DFT results

| Formula | Space group | Case | Method | Remark | Lowest ω<sub>opt</sub>(Γ) (< 0 if imaginary) [cm⁻¹] |
|---|---|---|---|---|---|
| LuTaO4 | Cmmm | - | SevenNet-0 (machine-learned potential) | - | -30.25 |
| NiAl<sub>2</sub> | Fm-3m | - | DFT (LDA) | - | 283.8 |
| TaSi<sub>3</sub>C<sub>4</sub> | P3m1 | - | GFN1-xTB (tight binding) | - | 61.74 |
| GaBNSb | Pmn21 | - | DFT-PBEsol | - | 86.59 |
| Rb<sub>2</sub>NiTe<sub>2</sub> | Immm | -1% uniaxial strain along [010] | MACE-MPA-0 (machine-learned potential) | - | 44.76 |
| InAl<sub>3</sub>O<sub>6</sub> | Cm | - | SevenNet-0 (machine-learned potential) | - | 116.0 |
| YAl3B2N6 | P3m1 | - | PET-MAD-S 1.6 (machine-learned potential) | doubtful: it relaxed to a cell whose proportions differ from the given one's by over 8% | 20.33 |
| zinc-blende GaSb | F-43m | +1.6% uniaxial strain along [001] | DFT-PBE | - | 210.8 |
| Zn<sub>2</sub>STe | R3m | +2.25% uniaxial strain along [0001] | MACE-MPA-0 (machine-learned potential) | - | 52.86 |
| CdZn<sub>3</sub>S<sub>2</sub>Se<sub>2</sub> | P3m1 | - | DFT-PBE | - | 35.51 |
| PbSnSTe | R3m | - | DFT-PBE | - | 28.73 |
| NaMgAs | P4/nmm | - | DFT-PBEsol | - | 83.15 |